Relaxed structures from a DFT study of Ba in place of Al at the 180° domain wall on (11-20) in wurtzite AlN

They can include metastable forms and reference structures, such as a clean host or a free molecule. Learned potentials proposed many of the starting structures, and made any amorphous part.

The defect with the wall at one place (Al119BaN120, charge -1), relaxed in r2SCAN+rVV10:
240
Lattice="9.9454 0 0 0 10.7515 0 -0.0003 2.6871 23.3518" pbc="T T T"
N 2.794 2.968 0.809
Al 4.708 2.978 0.816
N 7.766 2.97 0.81
Al 9.68 2.98 0.818
N 0.309 4.739 0.814
Al 2.223 4.729 0.819
N 5.279 4.74 0.812
Al 7.193 4.73 0.819
N 2.794 8.343 0.812
N 7.765 8.346 0.817
Al 4.708 8.354 0.82
Al 9.679 8.356 0.825
N 0.309 10.115 0.803
Al 2.223 10.105 0.813
N 5.279 10.115 0.808
Al 7.191 10.106 0.817
N 2.809 0.277 2.329
Al 4.696 0.273 2.332
N 7.778 0.278 2.332
Al 9.668 0.275 2.32
N 0.32 2.058 2.335
Al 2.21 2.059 2.334
N 5.293 2.057 2.335
Al 7.182 2.061 2.333
Al 4.696 5.649 2.337
Al 9.669 5.649 2.335
N 2.808 5.651 2.337
N 7.779 5.652 2.337
N 0.322 7.431 2.336
Al 2.21 7.434 2.336
N 5.293 7.431 2.339
Al 7.182 7.436 2.339
N 2.804 2.96 3.879
Al 4.7 2.959 3.886
N 7.777 2.962 3.875
Al 9.674 2.962 3.886
N 0.319 4.749 3.876
Al 2.215 4.749 3.888
N 5.291 4.749 3.882
Al 7.187 4.751 3.888
N 2.807 8.334 3.879
Al 4.703 8.334 3.89
N 7.779 8.335 3.882
Al 9.676 8.335 3.884
N 0.32 10.123 3.851
Al 2.217 10.125 3.878
N 5.293 10.123 3.874
Al 7.186 10.124 3.884
N 0.323 2.061 5.421
Al 2.22 2.057 5.434
N 5.292 2.063 5.425
Al 7.189 2.064 5.426
N 2.808 5.646 5.429
Al 4.705 5.645 5.437
N 7.779 5.648 5.428
Al 9.676 5.643 5.43
N 0.325 7.431 5.416
Al 2.22 7.437 5.433
N 5.297 7.435 5.431
Al 7.195 7.44 5.439
N 2.817 11.023 5.41
Al 4.711 11.02 5.429
N 7.778 11.028 5.418
Al 9.673 11.028 5.39
N 0.329 10.134 6.889
Al 9.683 2.944 6.986
N 2.799 2.955 6.979
Al 4.694 2.956 6.978
N 7.786 2.956 6.962
N 0.318 4.73 6.96
Al 2.214 4.742 6.98
N 5.292 4.745 6.979
Al 7.189 4.746 6.981
N 2.815 8.335 6.973
Al 4.714 8.339 6.984
N 7.796 8.34 6.974
Al 9.695 8.343 6.968
Al 2.22 10.129 6.964
N 5.319 10.122 6.961
Al 7.212 10.127 6.985
N 5.3 2.058 8.508
Al 7.182 2.051 8.508
N 2.814 5.636 8.518
Al 9.67 5.644 8.5
Al 4.697 5.66 8.529
N 7.78 5.662 8.514
N 0.331 7.384 8.472
Al 2.214 7.42 8.523
N 5.321 7.432 8.518
Al 7.207 7.453 8.536
N 2.867 11.043 8.47
Al 4.738 11.022 8.517
N 7.808 11.023 8.536
Al 9.712 10.998 8.475
N 0.316 2.07 8.568
Al 2.224 2.058 8.556
N 0.51 9.936 9.74
Al 4.777 3.008 10.043
N 7.658 3.001 10.002
Al 9.58 3.09 10.049
N 0.315 4.809 10.033
Al 7.173 4.772 10.047
N 2.858 8.274 10.039
Al 9.726 8.307 10.01
Al 2.362 10.057 9.98
N 5.329 10.094 10.032
N 2.842 2.971 10.067
Al 2.224 4.73 10.061
N 5.269 4.792 10.068
Al 4.752 8.325 10.066
N 7.798 8.348 10.07
Al 7.214 10.129 10.107
N 2.938 10.946 11.579
Al 3.039 2.055 11.691
N 4.939 2.138 11.7
Al 7.722 2.155 11.72
N 2.316 5.643 11.71
Al 0.398 5.673 11.718
Al 5.383 5.67 11.728
N 7.306 5.654 11.708
Al 2.89 7.412 11.704
N 4.808 7.429 11.727
Al 7.884 7.43 11.718
N 9.8 7.46 11.723
Al 5.171 11.01 11.683
N 9.542 2.554 11.754
N 7.316 11.047 11.755
Ba 0.365 11.092 11.847
N 2.297 2.925 13.211
Al 2.893 4.74 13.236
N 2.295 8.331 13.25
Al 3.014 10.077 13.247
Al 5.386 2.989 13.285
N 7.237 3.011 13.331
Al 0.384 3.074 13.279
N 4.777 4.765 13.261
Al 7.889 4.768 13.261
N 9.779 4.851 13.319
Al 5.394 8.292 13.269
N 7.247 8.268 13.262
N 4.883 10.084 13.329
Al 7.753 10.085 13.35
Al 0.379 8.265 13.353
N 9.532 9.855 13.731
Al 2.863 2.043 14.79
N 9.772 2.049 14.809
N 4.755 2.065 14.814
Al 7.862 2.069 14.82
N 2.322 5.622 14.817
Al 5.38 5.644 14.818
N 7.271 5.648 14.828
Al 2.887 7.426 14.812
N 4.777 7.426 14.831
Al 7.886 7.433 14.824
N 2.285 10.992 14.772
Al 0.43 5.631 14.876
N 9.775 7.361 14.909
Al 0.366 10.967 14.935
Al 5.374 11.035 14.852
N 7.233 11.059 14.89
Al 0.402 2.935 16.375
N 2.299 2.942 16.358
Al 5.38 2.95 16.36
N 7.277 2.958 16.384
Al 2.902 4.733 16.362
N 4.795 4.739 16.372
Al 7.865 4.746 16.365
N 9.765 4.716 16.4
Al 0.399 8.331 16.398
N 2.3 8.327 16.368
Al 5.378 8.335 16.362
N 7.277 8.339 16.373
Al 2.881 10.118 16.357
N 4.771 10.122 16.389
Al 7.876 10.129 16.386
N 9.767 10.12 16.508
Al 0.41 5.635 17.927
N 2.309 5.638 17.914
Al 5.386 5.643 17.912
N 7.281 5.646 17.922
Al 2.897 7.433 17.911
N 4.794 7.433 17.919
Al 7.87 7.437 17.917
N 9.765 7.422 17.948
N 2.313 11.022 17.925
Al 5.379 11.017 17.924
N 7.271 11.021 17.944
Al 2.899 12.81 17.909
N 4.793 12.811 17.919
Al 7.865 12.808 17.922
N 9.764 12.807 17.939
Al 0.419 11.026 17.988
Al 0.414 2.96 19.47
N 2.311 2.957 19.464
Al 5.387 2.957 19.459
N 7.282 2.959 19.474
Al 2.902 4.747 19.459
N 4.798 4.747 19.466
Al 7.873 4.748 19.463
N 9.769 4.745 19.48
Al 0.413 8.33 19.477
N 2.311 8.331 19.467
Al 5.387 8.331 19.461
N 7.282 8.332 19.473
Al 2.904 10.12 19.465
N 4.796 10.12 19.477
Al 7.872 10.123 19.476
N 9.769 10.118 19.517
Al 0.42 5.647 21.02
N 2.309 5.649 21.01
Al 5.393 5.647 21.013
N 7.281 5.65 21.014
Al 2.906 7.433 21.014
N 4.795 7.43 21.013
Al 7.879 7.433 21.018
N 9.767 7.428 21.025
Al 0.422 11.024 21.041
N 2.311 11.026 21.017
Al 5.392 11.023 21.019
N 7.28 11.027 21.024
Al 2.907 12.809 21.011
N 4.795 12.807 21.011
Al 7.878 12.81 21.018
N 9.768 12.807 21.018
Al 0.409 2.98 22.531
N 2.323 2.968 22.534
Al 5.38 2.978 22.53
N 7.293 2.969 22.539
Al 2.896 4.729 22.53
N 4.808 4.739 22.537
Al 7.867 4.729 22.532
N 9.781 4.739 22.542
N 2.322 8.342 22.538
N 7.293 8.343 22.541
Al 0.408 8.353 22.539
Al 5.38 8.352 22.532
Al 2.897 10.102 22.535
N 4.808 10.113 22.542
Al 7.867 10.104 22.54
N 9.781 10.112 22.555

The defect with the wall at one place (Al119BaN120, charge -1), relaxed in r2SCAN+rVV10:
240
Lattice="9.9454 0 0 0 10.7515 0 -0.0003 2.6871 23.3518" pbc="T T T"
N 2.807 2.969 0.814
Al 4.72 2.978 0.823
N 7.777 2.968 0.817
Al 9.691 2.98 0.818
N 0.32 4.739 0.814
Al 2.234 4.729 0.822
N 5.292 4.739 0.818
Al 7.204 4.729 0.824
N 2.806 8.344 0.817
N 7.777 8.343 0.82
Al 4.72 8.353 0.825
Al 9.691 8.354 0.822
N 0.318 10.114 0.799
Al 2.233 10.105 0.816
N 5.291 10.114 0.813
Al 7.203 10.104 0.82
N 2.82 0.277 2.331
Al 4.707 0.272 2.336
N 7.789 0.275 2.339
Al 9.678 0.274 2.314
N 0.331 2.056 2.333
Al 2.222 2.059 2.336
N 5.305 2.056 2.343
Al 7.193 2.059 2.341
Al 4.707 5.647 2.342
N 7.79 5.649 2.345
Al 9.68 5.648 2.335
N 2.819 5.651 2.341
N 0.333 7.428 2.333
Al 2.221 7.433 2.339
N 5.305 7.43 2.344
Al 7.193 7.433 2.343
N 0.331 10.119 3.838
N 2.817 2.959 3.88
Al 4.713 2.958 3.894
N 7.788 2.957 3.89
Al 9.686 2.961 3.884
N 0.331 4.746 3.875
Al 2.227 4.748 3.892
N 5.302 4.748 3.889
Al 7.198 4.747 3.896
N 2.817 8.333 3.884
Al 4.713 8.332 3.895
N 7.789 8.331 3.889
Al 9.687 8.331 3.88
Al 2.228 10.123 3.879
N 5.303 10.121 3.878
Al 7.196 10.121 3.89
N 0.335 2.057 5.415
Al 2.235 2.057 5.432
N 5.307 2.059 5.435
Al 7.201 2.059 5.445
N 2.819 5.647 5.433
Al 4.714 5.643 5.443
N 7.79 5.639 5.441
Al 9.69 5.636 5.428
N 0.334 7.423 5.408
Al 2.23 7.437 5.438
N 5.306 7.433 5.436
Al 7.203 7.433 5.445
N 2.829 11.022 5.411
Al 4.721 11.018 5.431
N 7.787 11.023 5.43
Al 9.681 11.027 5.367
N 0.333 10.12 6.846
N 7.801 2.942 6.997
Al 9.697 2.935 6.979
N 2.823 2.959 6.97
Al 4.72 2.95 6.995
N 0.335 4.716 6.955
Al 2.234 4.747 6.99
N 5.305 4.739 6.983
Al 7.197 4.733 6.993
N 2.822 8.339 6.982
Al 4.721 8.336 6.993
N 7.8 8.328 6.988
Al 9.701 8.331 6.958
Al 2.224 10.129 6.969
N 5.329 10.122 6.966
Al 7.219 10.119 6.998
N 0.325 7.361 8.446
Al 9.734 10.967 8.42
N 0.328 2.049 8.545
Al 2.238 2.069 8.534
N 5.345 2.066 8.54
N 2.829 5.648 8.527
Al 4.72 5.644 8.537
N 7.777 5.622 8.538
Al 9.669 5.632 8.479
Al 2.214 7.433 8.531
N 5.322 7.426 8.525
Al 7.212 7.426 8.544
Al 4.726 11.036 8.503
N 2.867 11.06 8.465
Al 7.237 2.043 8.565
N 7.815 10.992 8.583
N 0.567 9.856 9.624
N 2.863 3.011 10.024
N 0.321 4.852 10.036
Al 9.72 8.265 10.002
Al 2.347 10.086 10.005
N 5.217 10.084 10.026
N 7.803 2.925 10.143
Al 4.713 2.989 10.069
Al 9.716 3.075 10.076
Al 7.207 4.74 10.118
Al 2.211 4.768 10.094
N 5.322 4.765 10.094
N 2.853 8.269 10.094
Al 4.705 8.292 10.086
N 7.804 8.331 10.105
Al 7.086 10.077 10.107
Ba 9.733 11.093 11.507
Al 2.378 2.155 11.634
N 0.558 2.554 11.6
N 7.784 5.643 11.645
N 2.794 5.653 11.646
Al 4.716 5.67 11.627
Al 9.702 5.673 11.637
Al 2.216 7.43 11.637
N 5.292 7.429 11.629
N 0.3 7.459 11.633
N 2.783 11.047 11.6
N 5.16 2.138 11.655
Al 7.06 2.055 11.663
Al 7.209 7.412 11.651
Al 4.928 11.01 11.671
N 7.161 10.946 11.776
Al 2.885 10.129 13.248
Al 5.322 3.007 13.311
N 7.258 2.971 13.288
Al 0.52 3.09 13.306
Al 7.876 4.73 13.294
Al 2.927 4.772 13.308
N 4.831 4.791 13.287
N 9.785 4.809 13.322
Al 0.373 8.307 13.345
N 2.301 8.348 13.285
Al 5.348 8.325 13.289
N 7.242 8.274 13.316
N 4.771 10.093 13.323
N 2.442 3.001 13.352
Al 7.738 10.057 13.374
N 9.59 9.936 13.614
Al 2.917 2.05 14.847
N 4.8 2.058 14.846
Al 7.877 2.058 14.798
N 9.784 2.07 14.786
N 7.285 5.636 14.837
N 2.32 5.662 14.84
Al 5.403 5.66 14.826
N 4.779 7.432 14.837
Al 7.886 7.42 14.833
Al 2.892 7.453 14.82
N 2.292 11.023 14.819
Al 5.362 11.022 14.838
Al 0.43 5.644 14.855
N 9.769 7.384 14.884
Al 0.388 10.998 14.88
N 7.233 11.042 14.885
Al 0.417 2.943 16.368
N 2.314 2.956 16.392
Al 5.406 2.955 16.376
N 7.301 2.954 16.375
Al 2.911 4.746 16.374
N 4.808 4.745 16.376
Al 7.886 4.742 16.375
N 9.781 4.73 16.395
Al 0.405 8.342 16.388
N 2.304 8.339 16.381
Al 5.386 8.338 16.371
N 7.285 8.334 16.382
Al 2.888 10.126 16.37
N 4.781 10.122 16.393
Al 7.88 10.128 16.391
N 9.771 10.133 16.465
Al 2.911 2.064 17.928
Al 0.424 5.643 17.926
N 2.321 5.648 17.926
Al 5.395 5.645 17.918
N 7.292 5.645 17.926
Al 2.905 7.44 17.917
N 4.803 7.435 17.925
Al 7.88 7.437 17.923
N 9.775 7.43 17.941
N 2.322 11.028 17.937
Al 5.389 11.02 17.926
N 7.282 11.023 17.945
N 4.808 12.814 17.929
Al 7.88 12.808 17.92
N 9.777 12.812 17.932
Al 0.427 11.027 17.965
Al 0.426 2.962 19.467
N 2.322 2.961 19.478
Al 5.401 2.959 19.468
N 7.296 2.959 19.474
N 4.809 4.749 19.473
Al 7.886 4.749 19.467
N 9.781 4.749 19.479
Al 2.913 4.75 19.467
Al 0.424 8.334 19.474
N 2.321 8.335 19.475
Al 5.397 8.333 19.466
N 7.293 8.333 19.478
Al 2.913 10.124 19.471
N 4.807 10.122 19.481
Al 7.883 10.124 19.477
N 9.779 10.122 19.504
Al 0.431 5.649 21.021
Al 5.404 5.648 21.018
N 2.321 5.652 21.017
N 7.293 5.651 21.018
Al 2.917 7.435 21.019
N 4.806 7.431 21.018
Al 7.89 7.434 21.021
N 9.778 7.43 21.023
Al 0.432 11.025 21.034
N 2.321 11.028 21.023
Al 5.404 11.023 21.023
N 7.291 11.027 21.026
Al 2.919 12.811 21.019
N 4.807 12.807 21.017
Al 7.89 12.81 21.019
N 9.779 12.808 21.016
Al 0.421 2.981 22.529
N 2.335 2.97 22.54
Al 5.392 2.978 22.535
N 7.306 2.968 22.543
Al 2.908 4.73 22.535
N 4.821 4.739 22.543
Al 7.877 4.728 22.537
N 9.791 4.74 22.542
N 2.334 8.344 22.543
N 7.305 8.342 22.546
Al 0.42 8.354 22.538
Al 5.392 8.352 22.538
Al 2.908 10.104 22.539
N 4.82 10.114 22.546
Al 7.877 10.103 22.541
N 9.79 10.113 22.55

The defect with the wall at one place (Al119BaN120, charge -1), relaxed in r2SCAN+rVV10:
240
Lattice="9.9454 0 0 0 10.7515 0 -0.0003 2.6871 23.3518" pbc="T T T"
N 2.805 2.97 0.815
Al 4.719 2.981 0.823
N 7.776 2.968 0.815
Al 9.69 2.982 0.819
N 0.318 4.741 0.814
Al 2.232 4.73 0.823
N 5.291 4.742 0.817
Al 7.205 4.73 0.823
N 2.806 8.345 0.82
N 7.775 8.344 0.817
Al 4.719 8.357 0.827
Al 9.69 8.356 0.823
N 0.317 10.117 0.803
Al 2.231 10.106 0.818
N 5.291 10.118 0.812
Al 7.204 10.105 0.818
N 2.815 0.278 2.335
Al 4.703 0.275 2.335
N 7.785 0.277 2.337
Al 9.674 0.275 2.321
N 0.327 2.058 2.336
Al 2.217 2.06 2.337
N 5.3 2.059 2.342
Al 7.189 2.061 2.34
Al 4.703 5.649 2.341
Al 9.676 5.65 2.336
N 2.815 5.652 2.342
N 7.787 5.651 2.343
N 0.328 7.431 2.336
Al 2.217 7.435 2.341
N 5.301 7.432 2.345
Al 7.189 7.435 2.341
N 2.809 2.96 3.883
Al 4.704 2.96 3.894
N 7.78 2.96 3.888
Al 9.678 2.962 3.888
N 0.323 4.748 3.878
Al 2.219 4.749 3.893
N 5.295 4.75 3.888
Al 7.191 4.749 3.894
N 2.809 8.334 3.886
Al 4.705 8.334 3.895
N 7.781 8.334 3.887
Al 9.679 8.334 3.884
N 0.322 10.122 3.851
Al 2.219 10.125 3.884
N 5.295 10.123 3.877
Al 7.188 10.124 3.887
N 0.322 2.06 5.422
Al 2.22 2.058 5.436
N 5.294 2.061 5.434
Al 7.189 2.062 5.442
N 2.808 5.647 5.434
Al 4.704 5.645 5.442
N 7.78 5.643 5.438
Al 9.679 5.64 5.432
N 0.323 7.428 5.415
Al 2.219 7.438 5.441
N 5.294 7.435 5.436
Al 7.191 7.436 5.442
N 2.812 11.022 5.419
Al 4.706 11.02 5.429
N 7.776 11.026 5.424
Al 9.671 11.027 5.388
N 0.314 10.125 6.884
N 7.782 2.949 6.992
Al 9.678 2.942 6.987
N 2.807 2.957 6.975
Al 4.705 2.952 6.993
N 0.322 4.725 6.962
Al 2.22 4.745 6.988
N 5.294 4.741 6.981
Al 7.187 4.74 6.99
N 2.807 8.338 6.985
Al 4.706 8.338 6.993
N 7.783 8.333 6.982
Al 9.684 8.336 6.966
Al 2.204 10.129 6.978
N 5.306 10.125 6.962
Al 7.2 10.126 6.985
N 0.306 2.058 8.547
Al 2.211 2.065 8.539
N 5.315 2.064 8.54
N 2.814 5.643 8.526
Al 4.707 5.644 8.534
N 7.772 5.635 8.533
Al 9.666 5.635 8.497
N 0.314 7.379 8.465
Al 2.205 7.429 8.534
N 5.307 7.425 8.523
Al 7.199 7.433 8.539
Al 4.684 11.033 8.497
Al 9.706 10.982 8.467
N 2.824 11.051 8.485
Al 7.211 2.053 8.561
N 7.783 11.004 8.556
N 0.503 9.923 9.737
N 2.825 2.985 10.045
Al 9.709 8.287 10.015
Al 2.304 10.095 10.049
N 5.16 10.074 10.009
Al 7.033 10.091 10.047
N 7.783 2.945 10.125
Al 4.685 2.993 10.065
Al 9.706 3.039 10.098
N 0.313 4.83 10.053
Al 2.206 4.756 10.087
N 5.304 4.772 10.089
Al 7.198 4.752 10.1
N 2.822 8.265 10.095
Al 4.683 8.284 10.083
N 7.786 8.346 10.091
N 0.31 7.456 11.649
Al 2.306 2.122 11.665
Al 7.031 2.106 11.665
N 5.166 2.164 11.656
N 0.51 2.48 11.657
N 2.804 5.632 11.654
Al 4.703 5.648 11.655
N 7.791 5.649 11.653
Al 9.682 5.662 11.652
Al 2.207 7.425 11.656
N 5.324 7.433 11.65
Al 7.214 7.444 11.657
N 2.805 11.022 11.662
Al 4.838 11.024 11.658
N 7.075 11.005 11.656
Ba 9.564 11.002 11.712
N 7.783 2.948 13.178
Al 4.692 3.031 13.216
Al 9.722 3.066 13.204
Al 2.203 4.748 13.197
Al 7.217 4.732 13.188
N 0.287 4.838 13.244
N 5.304 4.774 13.195
N 2.832 8.256 13.19
Al 4.697 8.291 13.196
N 7.776 8.354 13.205
Al 7.001 10.052 13.232
N 2.817 3.01 13.254
Al 9.729 8.273 13.272
Al 2.359 10.069 13.267
N 5.108 10.079 13.307
N 0.54 9.856 13.578
Al 7.884 2.012 14.813
N 9.811 2.028 14.816
N 4.85 2.089 14.844
N 7.303 5.637 14.841
Al 5.397 5.657 14.845
Al 2.91 7.406 14.848
N 7.259 11.013 14.831
Al 2.936 2.082 14.863
Al 0.421 5.665 14.888
N 2.334 5.65 14.86
N 4.832 7.415 14.862
Al 7.855 7.408 14.851
N 9.741 7.374 14.909
Al 0.528 11.013 14.942
N 2.446 11.074 14.905
Al 5.319 11.052 14.885
Al 0.436 2.944 16.359
N 7.319 2.948 16.361
N 2.326 2.972 16.395
Al 5.43 2.964 16.369
Al 2.926 4.748 16.373
N 4.818 4.742 16.38
Al 7.901 4.737 16.36
N 9.786 4.722 16.394
N 2.326 8.343 16.374
Al 5.41 8.335 16.375
N 7.294 8.341 16.379
Al 0.43 8.353 16.355
Al 2.943 10.125 16.406
N 4.822 10.114 16.425
Al 7.891 10.129 16.358
N 9.778 10.135 16.446
Al 2.924 2.063 17.926
N 4.823 2.064 17.924
Al 0.434 5.646 17.923
Al 5.409 5.648 17.919
N 7.307 5.645 17.916
N 2.332 5.65 17.927
Al 2.916 7.44 17.92
N 4.814 7.435 17.929
Al 7.9 7.438 17.916
N 9.795 7.438 17.927
Al 5.417 11.025 17.943
N 7.307 11.025 17.929
Al 7.901 12.811 17.916
N 9.795 12.812 17.929
Al 0.435 11.024 17.962
N 2.332 11.026 17.953
Al 0.438 2.963 19.465
N 2.334 2.963 19.477
Al 5.41 2.961 19.465
N 7.307 2.96 19.467
Al 2.923 4.752 19.466
N 4.82 4.751 19.472
Al 7.895 4.75 19.461
N 9.791 4.751 19.475
Al 0.435 8.334 19.468
N 2.332 8.337 19.476
Al 5.408 8.334 19.467
N 7.305 8.333 19.47
Al 2.925 10.126 19.483
N 4.82 10.124 19.488
Al 7.895 10.124 19.468
N 9.789 10.122 19.5
Al 0.438 5.651 21.019
N 2.327 5.653 21.017
Al 5.411 5.65 21.018
N 7.3 5.651 21.013
Al 2.924 7.436 21.02
N 4.813 7.433 21.019
Al 7.897 7.435 21.017
N 9.786 7.432 21.019
Al 0.438 11.027 21.033
N 2.327 11.03 21.029
Al 5.412 11.026 21.028
N 7.3 11.028 21.02
Al 2.925 12.813 21.021
N 4.815 12.81 21.016
Al 7.897 12.812 21.015
N 9.787 12.81 21.014
Al 0.424 2.982 22.53
N 2.338 2.971 22.542
Al 5.396 2.981 22.535
N 7.309 2.968 22.539
Al 2.91 4.731 22.536
N 4.824 4.743 22.543
Al 7.881 4.73 22.534
N 9.795 4.742 22.541
N 2.337 8.344 22.544
N 7.309 8.342 22.542
Al 0.423 8.355 22.537
Al 5.395 8.355 22.538
Al 2.91 10.105 22.543
N 4.824 10.117 22.549
Al 7.881 10.104 22.538
N 9.794 10.115 22.549

The defect with the wall at one place (Al119BaN120, charge -1), relaxed in r2SCAN+rVV10:
240
Lattice="9.9454 0 0 0 10.7515 0 -0.0003 2.6871 23.3518" pbc="T T T"
N 2.803 2.969 0.813
Al 4.716 2.98 0.821
N 7.774 2.969 0.815
Al 9.688 2.982 0.819
N 0.316 4.741 0.815
Al 2.23 4.73 0.822
N 5.288 4.742 0.816
Al 7.201 4.731 0.823
N 2.803 8.345 0.818
N 7.773 8.345 0.818
Al 4.716 8.355 0.825
Al 9.687 8.356 0.824
N 0.315 10.116 0.803
Al 2.23 10.106 0.817
N 5.287 10.117 0.811
Al 7.2 10.106 0.819
N 2.814 0.278 2.333
Al 4.702 0.274 2.335
N 7.784 0.278 2.337
Al 9.674 0.276 2.32
N 0.326 2.059 2.336
Al 2.217 2.061 2.337
N 5.3 2.059 2.342
Al 7.189 2.061 2.34
Al 4.703 5.649 2.341
Al 9.676 5.65 2.337
N 2.814 5.652 2.342
N 7.786 5.652 2.343
N 0.328 7.431 2.337
Al 2.216 7.435 2.341
N 5.3 7.433 2.344
Al 7.188 7.436 2.342
N 0.324 10.123 3.85
N 2.81 2.96 3.882
Al 4.706 2.96 3.894
N 7.782 2.96 3.888
Al 9.68 2.962 3.888
N 0.324 4.749 3.879
Al 2.221 4.75 3.894
N 5.296 4.75 3.888
Al 7.192 4.75 3.896
N 2.811 8.335 3.886
Al 4.706 8.334 3.896
N 7.782 8.335 3.888
Al 9.68 8.334 3.885
Al 2.22 10.125 3.884
N 5.296 10.124 3.877
Al 7.19 10.125 3.888
N 0.326 2.061 5.422
Al 2.225 2.059 5.436
N 5.298 2.062 5.435
Al 7.193 2.063 5.443
N 2.812 5.648 5.435
Al 4.708 5.646 5.444
N 7.784 5.644 5.439
Al 9.683 5.641 5.434
N 0.327 7.428 5.417
Al 2.223 7.439 5.442
N 5.298 7.436 5.438
Al 7.195 7.437 5.444
N 2.817 11.023 5.418
Al 4.71 11.021 5.429
N 7.78 11.028 5.425
Al 9.675 11.028 5.386
N 0.32 10.125 6.879
Al 9.684 2.943 6.987
N 2.813 2.958 6.975
Al 4.711 2.953 6.995
N 7.788 2.951 6.992
N 0.327 4.726 6.964
Al 2.226 4.746 6.991
N 5.299 4.743 6.983
Al 7.192 4.742 6.993
N 2.813 8.339 6.987
Al 4.712 8.339 6.996
N 7.79 8.335 6.984
Al 9.69 8.336 6.968
Al 2.211 10.13 6.978
N 5.313 10.126 6.963
Al 7.206 10.127 6.987
N 0.314 2.059 8.548
Al 2.218 2.066 8.539
N 5.323 2.066 8.541
N 2.823 5.643 8.528
Al 4.715 5.646 8.538
N 7.779 5.638 8.535
Al 9.673 5.635 8.499
N 0.322 7.377 8.466
Al 2.213 7.43 8.537
N 5.315 7.426 8.527
Al 7.206 7.436 8.542
Al 4.694 11.035 8.499
Al 9.715 10.982 8.46
N 2.835 11.054 8.483
Al 7.219 2.056 8.562
N 7.792 11.006 8.559
N 0.521 9.914 9.717
N 2.832 2.988 10.043
Al 9.72 8.283 10.018
Al 2.32 10.093 10.046
N 5.171 10.074 10.011
Al 4.692 2.994 10.068
N 7.793 2.952 10.124
Al 9.717 3.045 10.101
N 0.321 4.837 10.059
Al 2.216 4.761 10.093
N 5.314 4.773 10.092
Al 7.208 4.758 10.106
N 2.834 8.263 10.099
Al 4.694 8.282 10.091
N 7.796 8.352 10.095
Al 7.042 10.097 10.055
Al 2.318 2.123 11.658
Al 7.042 2.116 11.658
N 5.17 2.167 11.659
N 0.514 2.478 11.659
N 2.811 5.63 11.66
Al 4.715 5.644 11.658
N 7.797 5.651 11.662
Al 9.697 5.668 11.659
Al 2.22 7.431 11.661
N 5.324 7.437 11.661
N 0.317 7.474 11.665
Al 7.222 7.452 11.66
N 2.806 11.014 11.665
Al 4.87 11.018 11.661
N 7.092 11.016 11.664
Ba 9.586 10.989 11.679
N 7.799 2.953 13.192
Al 9.712 3.046 13.219
Al 2.212 4.76 13.23
N 5.316 4.766 13.222
Al 7.202 4.752 13.217
N 2.836 8.266 13.224
Al 4.69 8.283 13.235
N 7.799 8.353 13.228
N 2.835 2.994 13.275
Al 4.689 2.994 13.252
N 0.325 4.829 13.259
Al 9.713 8.283 13.316
Al 2.321 10.09 13.288
N 5.177 10.068 13.312
Al 7.04 10.093 13.277
N 0.535 9.899 13.639
Al 7.24 2.032 14.732
N 5.329 2.054 14.745
N 7.793 11.007 14.744
N 0.298 2.054 14.751
Al 2.221 2.053 14.751
N 7.763 5.638 14.768
Al 9.674 5.645 14.794
N 2.816 5.654 14.768
Al 4.724 5.661 14.754
N 0.304 7.361 14.839
Al 2.212 7.409 14.761
N 5.306 7.412 14.77
Al 7.212 7.41 14.753
N 2.837 11.076 14.813
Al 4.706 11.061 14.793
Al 9.737 11.002 14.851
N 7.318 2.95 16.388
Al 0.407 2.966 16.398
N 2.316 2.969 16.401
Al 5.407 2.965 16.381
Al 2.906 4.724 16.388
N 4.825 4.726 16.391
Al 7.862 4.718 16.401
N 9.77 4.718 16.418
Al 5.39 8.349 16.391
N 7.303 8.336 16.394
Al 0.414 8.369 16.403
N 2.33 8.356 16.395
Al 2.906 10.115 16.409
N 4.826 10.112 16.42
Al 7.859 10.104 16.407
N 9.751 10.116 16.496
Al 2.914 2.062 17.911
Al 0.43 5.646 17.914
Al 5.399 5.644 17.91
N 7.288 5.649 17.925
N 2.321 5.651 17.917
Al 2.912 7.438 17.908
N 4.803 7.428 17.921
Al 7.893 7.433 17.913
N 9.781 7.429 17.935
N 2.32 11.03 17.943
Al 5.398 11.023 17.929
N 7.281 11.029 17.937
N 4.805 12.81 17.916
Al 7.891 12.806 17.918
N 9.778 12.806 17.937
Al 0.429 11.026 17.963
Al 0.429 2.963 19.468
N 2.326 2.96 19.471
Al 5.399 2.959 19.46
N 7.296 2.959 19.469
N 4.81 4.75 19.468
Al 7.888 4.749 19.465
Al 2.913 4.751 19.461
N 9.784 4.751 19.474
Al 0.427 8.333 19.472
N 2.325 8.333 19.471
Al 5.399 8.332 19.463
N 7.296 8.332 19.469
Al 2.915 10.123 19.476
N 4.809 10.122 19.482
Al 7.886 10.123 19.472
N 9.781 10.122 19.504
Al 0.431 5.65 21.018
Al 5.403 5.648 21.014
N 2.321 5.652 21.013
N 7.293 5.651 21.014
Al 2.918 7.435 21.016
N 4.807 7.431 21.015
Al 7.889 7.435 21.017
N 9.778 7.431 21.021
Al 0.432 11.026 21.035
N 2.321 11.029 21.024
Al 5.404 11.024 21.023
N 7.292 11.028 21.021
Al 2.918 12.812 21.015
N 4.807 12.808 21.011
Al 7.889 12.812 21.016
N 9.779 12.81 21.016
Al 0.419 2.982 22.531
N 2.333 2.97 22.538
Al 5.39 2.979 22.532
N 7.304 2.969 22.54
Al 2.905 4.731 22.533
N 4.819 4.741 22.54
Al 7.876 4.73 22.535
N 9.79 4.742 22.541
N 2.333 8.343 22.542
N 7.304 8.343 22.542
Al 0.418 8.355 22.537
Al 5.39 8.354 22.536
Al 2.906 10.104 22.54
N 4.819 10.115 22.547
Al 7.876 10.104 22.539
N 9.789 10.114 22.551
